DFT results

We ran ωB97M-V//ωB97X-D3(BJ) on the gas-phase dissociation GaHMe2⁺ → GaMe2⁺ + H (remark: not checked against measurements) and found that its E_diss at 0 K is 0.39 eV.
We ran ωB97M-V//r2SCAN+rVV10 on the reaction N-[C2H6ClSi]* + HfCl4 → N-HfCl3* + [C2H6ClSi]Cl at a full inhibitor layer of dichlorodimethylsilane (bound by SiMe2Cl2 + H* → SiC2H6Cl* + HCl; 2.6 per nm²) on NH2/NH-terminated amorphous Si3N4 (4.3 NH2/nm², 4.3 NH/nm²) (1.16 nm² supercell) (remark: not checked against measurements; a higher saddle may lie on the way; its edge-sharing tetrahedra may be unusually reactive; one patch of a glass that a learned potential made; the slab has a lower form) and found that its saddle-point energy relative to the isolated reactants is 2.16 eV and its activation barrier relative to the adsorbed state is 2.95 eV.
We ran harmonic transition-state theory on optB88-vdW//rev-vdW-DF2 on the reaction SiCl* + H* → HCl* + Si* on Si-terminated tetragonal MoSi2(112) precovered with 7.3 Si per nm² (1.24 nm² cell) (remark: the same calculation in rev-vdW-DF2 missed its lab check on clean surfaces' barriers; the surface itself rearranges; the layer rearranges into a lower form than its reference; the barrier may be too high, as the path starts above the reactants' lowest state; the search may have missed a lower arrangement of the layer) and found that its log10 of the forward rate coefficient in s⁻¹ per surface site at 200 °C, for unit coverages of the reactants is -7.0, its log10 of the forward rate coefficient in s⁻¹ per surface site at 300 °C, for unit coverages of the reactants is -3.4, its log10 of the forward rate coefficient in s⁻¹ per surface site at 400 °C, for unit coverages of the reactants is -0.8 and its base-10 logarithm of the per-site reverse rate constant in s⁻¹ at 300 °C and unit coverages is 8.9.
We ran r2SCAN+rVV10 on an O atom (in CO; bonded to C; one of 2 alike) of reacted CoCp(CO)2 (split into C5H5Co (on Ir) and 2 × CO (on Ir)) on bare Ir(111) (coverage 0.98 per nm²) (remark: other products may be lower) and found that its interatomic distance between bonded O and C atoms is 1.15 Å and its height h above the top non-H atom of the adsorbate-free slab is 3.2 Å.
We ran r2SCAN on wz-AlN with a cation-site In concentration of 16.7% ((0001) film, +3% epitaxial strain, one Al40In8N48 SQS supercell, single-domain state) (remark: the same calculation in r2SCAN+rVV10 missed its lab check) and found that its effective piezoelectric coefficient d33,f of a clamped film along the film normal is 6.65 pm/V.
When Sb on Ga's site in zinc-blende GaP in F-43m is calculated with DD-RSH-CAM, the max. stable charge state q is 2 e.
When gaseous Ru(allyl)Cl(CO)3 (name: (allyl)tricarbonylchlororuthenium) is calculated with B2GP-PLYP-D3(BJ)//ωB97X-D3(BJ) (remark: not checked against measurements), the ionisation energy (vertical) is 9.26 eV, the ionization energy (adiabatic) is 8.68 eV, the AEA (anion rearranges) is 1.21 eV and the VDE of the rearranged anion is 2.80 eV.
When the reaction H2O2 + GeF(SiH3)3 → H2O + GeF(SiH3)2(OSiH3) in aqueous solution (in pure water, 1 M undissociated molecules, continuum solvation only) is calculated with ωB97M-V/SMD//B3LYP-D4 (remark: checked against only a few measurements), the ΔG of reaction (25 °C) is -439.1 kJ mol⁻¹ and the electronic energy change of the reaction is -454.3 kJ mol⁻¹.
We ran r2SCAN on an unsupported 0.64-nm-thick nanosheet with (0001) faces, made of Ru in P6_3/mmc (3 layers of atoms, upper face decorated with ordered fluorine adatoms (7.9 nm⁻²), J ∥ [11-20], T = 300 K, decomposed by projected weight in spheres around the atoms) and found that its ballistic conductance fraction on the F adatoms is 2.2 %, its layer-resolved ballistic conductance fraction (layer 1 from the top) is 37.7 %, its layer-resolved ballistic conductance fraction (layer 2 from the top) is 19.7 % and its layer-resolved ballistic conductance fraction (layer 3 from the top) is 40.3 %.
We ran ωB97M-V/SMD//B3LYP-D4 on the aqueous cleavage of the Si-Si bond of Si(OSiH3)(SiH3)2-SiH3 (a cluster model of silicon under its native oxide) by HF (3 further explicit waters, etchant at 1 mol/L, associative path) (remark: this method missed its lab check; the change with temperature is unreliable) and found that its activation free energy at 80 °C (largest rise from the reactants or any earlier minimum) is 107.3 kJ mol⁻¹ and its log10 of the pseudo-first-order Eyring rate constant per bond in s⁻¹ at 80 °C and 1 mol/L etchant is -3.0.
We ran r2SCAN+rVV10 on HfO2 in the antipolar Pbca structure, dual-substituted on the cation sublattice with 3.12% Y and 3.12% Ta (zero stress, one Hf30YTaO64 special quasirandom structure (SQS)) and found that its cell volume per cation is 32.97 Å³.
When rocksalt-structured MgO (coherent (111) epitaxy on VN, no misfit relaxation, film symmetry R-3m) is calculated with r2SCAN+rVV10 (remark: not checked against measurements), the strain-induced energy change ΔE from the zero-stress state is 25.0 meV per formula unit, the average biaxial stress (+ tensile, − compressive) is -10.3 GPa and the applied biaxial strain (positive for tension) is -2.19 %.
When an In atom (bonded to 5 O and 1 H; to 6 O without the defect; 1.96 Å from the defect) at an O vacancy holding two H (charge 0; as two H on metals; the missing O was bonded to 1 In and 3 Zn; nearest metals Zn at 2.1 Å, Zn at 2.1 Å, Zn at 2.3 Å, In at 2.3 Å and Zn at 3.2 Å) in amorphous oxide of In and Zn in the atomic ratio 1:3 is calculated with r2SCAN (remark: such values missed their lab check, which had only other elements; a learned potential made the glass), the indium-115 quadrupolar coupling C_Q is 135 MHz and the η (EFG) is 0.78.
We ran ωB97M-V with measured sublimation enthalpies and rev-vdW-DF2's formation energy of the solid on the reaction 1/2 [CoCl2]2(g) + 3/2 Si2H6(g) → CoSi2(s) + SiCl2(g) + 9/2 H2(g) (remark: this method missed its lab check) and found that its ΔH_298K for the reaction is -2.40 eV.
We ran HSE06 at r2SCAN's lattice on a complex of an oxygen vacancy defect and a silicon-on-gallium substitution in ZnGaInO4 in P2/m (Ga and Zn ordered in rows, charge +1, C1 but nearly Cs symmetry, local vibrational mode: the 3rd highest of 4) (remark: its lab check passed, but had no case like this) and found that its harmonic wavenumber ν̃ is 867 cm^-1.
We ran rev-vdW-DF2//r2SCAN+rVV10 on the reaction Hf(MeCp)2Me(OMe) → C14H19HfO* + H* (by C-H scission; Hf(MeCp)2Me(OMe) = methoxo(methyl)bis(methylcyclopentadienyl)hafnium) on pristine W(110) (1.13 nm² supercell) (remark: not checked against measurements) and found that its energy change of reaction from isolated reactants to adsorbed products is -3.34 eV.
When ZnNiLa in P-62m (structure optimized with r2SCAN) is calculated with HSE06 + Boltzmann transport with a constant mean free path (remark: not checked against measurements), the transverse orbital magnetoresistance Δρ/ρ at Bλ = 100 T nm (averaged over three axes) is 3.1 %, the transverse orbital magnetoresistance Δρ/ρ at Bλ = 1000 T nm (averaged over three axes) is 59 %, the ordinary (orbital) longitudinal magnetoresistance averaged over three axes at a field–mean-free-path product of 100 T nm is 1.6 % and the ordinary (orbital) longitudinal magnetoresistance averaged over three axes at a field–mean-free-path product of 1000 T nm is 26 %.
We ran r2SCAN+rVV10 on the reaction O-H* + HfCl4 → O-HfCl3* + HCl at a full inhibitor layer of hexanethiol (bound by HexSH + OH* → C6H13S* + H2O; 4.2 per nm²), less one molecule per cell, on a-HfO2 slab with 6.7 surface OH per nm² (1.19 nm² supercell) (remark: not checked against measurements; a higher saddle may lie on the way; an unconfirmed saddle; one patch of a glass that a learned potential made) and found that its saddle-point energy relative to the isolated reactants is -1.18 eV, its activation barrier relative to the adsorbed state is 0.74 eV and its transition-state energy difference between the inhibited and uninhibited surfaces (inhibited − uninhibited, each at its best site) is 0.47 eV.
When the gas-phase reaction AlEt3(NMe3) → AlEt3 + NMe3 is calculated with a collision-limit estimate on r2SCAN-D4//PBE0-D3(BJ) (remark: not checked against measurements), the log10 of an upper bound on the high-pressure rate constant in s⁻¹ at 200 °C is 6.9, the log10 of an upper bound on the high-pressure rate constant in s⁻¹ at 300 °C is 9.0 and the log10 of an upper bound on the high-pressure rate constant in s⁻¹ at 400 °C is 10.5.
We ran r2SCAN with semicore states on an O atom (bonded to 4 In at 2.11 to 2.23 Å) in amorphous indium gallium zinc oxide with an atomic ratio of In:Ga:Zn = 10:1:1 (quenched, defect-free, sample ID 3) (remark: such values missed their lab check; a learned potential made the glass) and found that its C_Q (e²qQ/h) of ¹⁷O is -1.79 MHz.
We ran r2SCAN+rVV10 on 3-atom Co cluster on the TiN(111) surface terminated with a monolayer of O substituting for the next N layer (lowest-energy isomer identified, without surface reaction) (remark: this method missed its lab check; rests on an intact structure that is metastable against reacting with the surface; an idealized termination; the reference is hcp Co, though this method puts fcc lower) and found that its excess energy per atom relative to the bulk metal is 2.07 eV.
When *Mo(NH2)(CO)2 → *Mo(NH2)(CO) + *CO on β-Mo2N(001) (Mo/N-terminated) is calculated with rev-vdW-DF2, the breaking Mo-C bond distance at the TS is 2.46 Å, the imaginary frequency of the transition state (magnitude, rigid slab) is 33 cm^-1, the net Bader charge of the adsorbate at the transition state is -1.61 e and the zero-point energy correction to the forward activation energy is 0.02 eV.
We ran binary-encounter-Bethe (BEB) theory on Hartree-Fock orbitals with an ωB97M-V threshold on gaseous GeH2(py) (name: dihydrido(pyridine)germanium) (remark: not checked against measurements) and found that its σ_ion (total, electron impact, 8 eV) is 0.222 Å², its σ_ion (total, electron impact, 10 eV) is 1.11 Å², its σ_ion (total, electron impact, 12 eV) is 2.36 Å², its σ_ion (total, electron impact, 15 eV) is 4.42 Å², its σ_ion (total, electron impact, 20 eV) is 7.69 Å² and its σ_ion (total, electron impact, 30 eV) is 12.5 Å².
We ran HISS on H interstitial in amorphous In-Ga-Zn-O (In:Ga:Zn = 2:1:1) (N = 171 atoms, sample 7) (remark: a learned potential made the glass; not checked against measurements) and found that its level depth E_C − ε(+1/-1) with each charge at its own most stable site (charge -1 limited to the hydride form) is -0.60 eV and its CTL (+1/-1) depth from the CBM, most stable site at each charge is -0.27 eV.
When CH3CH(CH2)NC(CH2)N* dissociation to CH3C(CH2)NC(CH2)N* + H* on the NiSi(111) surface exposing both Ni and Si is calculated with RPBE//rev-vdW-DF2 (remark: a much lower path may exist), the activation energy (E_a) relative to the adsorbed reactant state is 1.21 eV.
We ran PBEsol ΔSCF on r2SCAN+rVV10 geometries on a surface Al atom (bonded to 6 O; 0.7 Å below the adsorbate-free surface's top heavy atom) beside reacted SiCl4 (split into Cl3Si (on Al and O) and Cl (on Al)) on clean α-Al2O3(0001) (areal coverage of 0.73 per square nanometer) (remark: its lab check passed, but had no case like this; its calibration, in a metal, may not carry over; other products may be lower) and found that its E_B(Al 2p3/2) (adsorbate-free surface E_vac = 0, calibrated to one experimental line) is 78.65 eV.
We ran HSE06-D3(BJ)//r2SCAN+rVV10 on the reaction Ge2H6(g) → GeH3* + GeH3* (dissociative adsorption; the two halves go to facing atoms of two dimer rows) at whichever two nearby dimer atoms give the lowest path (bare Si and bare Si) on clean Si(001)-2×1, strained by −1.5% in its plane (2.29 nm² cell) (remark: not checked against measurements; a state with two lone dangling bonds may have a lower, spin-polarized form) and found that its E(product) − E(separated reactants) is -2.28 eV.
We ran HSE06 on r2SCAN geometries on an H atom (neighbours In at 1.95 Å (which has 5 O), In at 2.00 Å (5 O), In at 2.29 Å (4 O); nearest O at 2.83 and 2.87 Å) at an O vacancy holding two H (charge 0; as two H on metals; the missing O was bonded to 3 In and 1 Zn; nearest metals In at 2.1 Å, In at 2.1 Å, In at 2.1 Å, In at 3.3 Å and In at 3.8 Å) in amorphous indium gallium zinc oxide with an atomic ratio of In:Ga:Zn = 4:1:1 (remark: such values missed their lab check, which had only other elements; a learned potential made the glass; includes a lasting rearrangement of the glass) and found that its ²H QCC (C_Q) is 0.042 MHz and its η (EFG) is 0.66.
We ran r2SCAN on a platinum-on-aluminum substitution in ordered Ga0.125Al0.875N in Cm (atomically ordered alloy, substitution at the 2a Wyckoff site, 4 neighbouring N atoms, average site–N distance 1.90 Å) (remark: the spin is unsure) and found that its unpaired electron number in the q = -3 state is 0.0, its local magnetic moment on the Pt atom in charge state +2, within its PAW sphere is 0.42 μ_B, its local magnetic moment on the Pt atom in charge state +1, within its PAW sphere is 0.87 μ_B, its local magnetic moment on the Pt atom in charge state 0, within its PAW sphere is 1.40 μ_B, its local magnetic moment on the Pt atom in charge state -1, within its PAW sphere is 0.98 μ_B and its local magnetic moment on the Pt atom in charge state -2, within its PAW sphere is 0.52 μ_B.
We ran PBEsol ΔSCF on r2SCAN+rVV10 geometries on an N atom (bonded to 2 C and Si, and to Cu of the surface; one of 2 alike) of intact adsorbed SiMe2(NMe2)2 on bare Cu(111) surface (areal coverage of 1.14 per square nanometer) (remark: its lab check passed, but had no case like this; the hole is probably overscreened in this small cell) and found that its N 1s XPS peak position on a Fermi-referenced binding-energy scale calibrated with one measured line is 399.46 eV.
We ran CCSD(T)//ωB97X-D3(BJ) on the gas-phase dissociative electron attachment e⁻ + GeCl2I → GeClI⁻ + Cl (remark: not checked against measurements) and found that its 0 K thermochemical threshold energy is 0.36 eV.
When an adlayer of NH3 on Ru/Si-terminated CsCl-type RuSi(110) (0.97 nm² cell) is calculated with rev-vdW-DF2, the work function Φ at 1.0 nm⁻² is 4.19 eV, the average QTAIM (Bader) charge per adsorbate at 1.0 nm⁻² is 0.14 e, the work function Φ at 2.1 nm⁻² is 3.41 eV, the average QTAIM (Bader) charge per adsorbate at 2.1 nm⁻² is 0.11 e, the work function Φ at 3.1 nm⁻² is 3.02 eV and the average QTAIM (Bader) charge per adsorbate at 3.1 nm⁻² is 0.07 e.